DFT results

r2SCAN+rVV10 predicts that the band of the antisymmetric Mo-Cl stretch of Cl bonded to Co and Mo (one mode per cell) at the reacting site after the step MoOCl4 → MoOCl3* + Cl* on clean Co(0001) (in-plane cell area of 0.8 nm²) (remark: the product may have lower forms) has a mean bond length ⟨r⟩ of the stretching bonds of 2.371 Å and a Cartesian spring constant between the bonded atoms along the internuclear axis of 7.9 eV/Å².
DD-PBE0 on HSE06 geometries predicts that the Hf_{Al}–Nᵢ center in aluminum nitride (charge +1, spin 1/2, about C1 symmetry, nucleus: Hf with 6 N at 2.02 to 2.68 Å, part of the defect, 2.05 Å from the atom with the most spin) has a site spin magnetisation (Voronoi-cell integration) of -0.010 electrons.
r2SCAN molecular dynamics gives one impact of a neutral 25 eV Ar atom on hydroxylated monoclinic HfO2(-111), with 2.3 terminal OH and 2.3 bridging OH per nm², after adding 3.1 HF per nm² (polar angle 0°, aim 0.1 Å from highest Hf, trajectory clearing F at 0.3 Å above the top by 0.69 Å and Hf at 1.6 Å below the top by 0.10 Å, T_slab = 0 K) (remark: one trajectory, not a mean) a maximum depth d_max of Ar below the topmost host atom (negative above it) of -0.13 Å, a minimum projectile–F distance along the trajectory of 1.61 Å, a minimum projectile–H distance along the trajectory of 2.10 Å, a minimum projectile–Hf distance along the trajectory of 2.20 Å and a minimum projectile–O distance along the trajectory of 2.12 Å.
HSE predicts that the S_{O}–Zn_{Ga} center in beta-gallium oxide (space group No. 12) (charge 0, spin 1/2, on the Ga site with 4 O at a mean 1.84 Å and the O site with 3 Ga at a mean 1.91 Å, about Cs symmetry, nucleus: O with 3 Ga at 1.84 to 1.94 Å, 3.08 Å from the atom with the most spin, mean of 2 alike) (remark: this charge is never the stable one) has a local p-channel spin population (PAW-sphere projection) of 0.015 electrons.